First-principles data

Calculations on the band of the antisymmetric Si-O stretch of O bonded to two Si (one mode per cell) at the reacting site before the step O-SiMe3* + BCl3 → O-BCl2* + SiMe3Cl (earlier: SiMe3(NMe2) binds at O-H and loses NMe2 as HNMe2) on (101) surface of α-cristobalite SiO₂ with 4.9 Q³ silanols/nm² (cell area 1.6 nm²) with PBEsol (remark: not checked against measurements) yield an IR intensity per cell with the field normal to the surface of 380 km/mol.
Calculations on the reaction AlH(Cp)* → AlH* + (Cp)* on Al/Co-terminated CoAl(110) with harmonic transition-state theory on rev-vdW-DF2 (remark: this method missed its lab check on barriers; an adsorbate's ring lies on the surface, and has nearly left its metal) yield a decadic logarithm of the forward rate coefficient in s⁻¹ at 200 °C of 5.6, a decadic logarithm of the forward rate coefficient in s⁻¹ at 300 °C of 7.0 and a decadic logarithm of the forward rate coefficient in s⁻¹ at 400 °C of 8.0.
With rev-vdW-DF2, we obtain for an ordered monolayer of the thiol C8H18S (R-SH → RS* + H*, R = octyl, H* on a surface anion) on bare β-Ga2O3(010) (2.91 molecules per nm², 2 per cell) a number of tail bonds in the gauche conformation of 0 per cell, an average number of bonds anchoring the adsorbate to the surface of 1.5 per molecule and a mean bonding distance between sulfur in the molecule and gallium in the surface of 2.33 Å.
With PBEsol on HSE06 geometries, we obtain for the La_Hf-Ta_Hf associate in m-hafnium dioxide (charge +1, spin 1/2, about C1 symmetry, nucleus: La with 7 O at 2.29 to 2.42 Å, part of the defect, 2.35 Å from the atom with the most spin) (remark: the isotropic part lacks core polarization) an isotropic hyperfine constant a_iso of ¹³⁹La of 94.1 MHz and a lanthanum-139 axial hyperfine parameter b (with A∥ = a + 2b) of 46.7 MHz.